Simulation summary

crystal  space group  system  functional  result
FeZn2  I4/mmm, No. 139  -  DFT (LDA)  density of states within about 0.2 eV of the Fermi level 0.404 states/eV per atom; mean Fermi velocity 5.559 10⁵ m/s; spin polarisation near the Fermi level -16.44 %; largest spin moment on one atom 2.448 μB
RuCu3Al4  P4/mmm, No. 123  Si-on-Al substitution (Si_Al), 1 in every 16 substituted  DFT-HSE06  substitution energy 0.78 eV